First-principles data

compound; symmetry; case; functional; longest Mo–X distance (X = first-shell neighbor) [angstrom]; average lateral strain [%]
Mo3Al8; C2/m; -2% axial strain in the [010] direction; r2SCAN; 3.009; 0.596